DFT results

Task: estimate the HSE06 hybrid DFT result for Sc4InGeC2 [#187] (remark: doubtful: it includes the strain energy of another functional's geometry).
Answer: formation energy per atom -0.7 eV/atom

Task: estimate the HISS result for Sc10Ga3As3 [P-62m] (remark: doubtful: the average over energy may be far from the value at the Fermi level itself, and can even change the other way).
Answer: N(E) within ~0.4 eV of E_F 0.403 states/eV per atom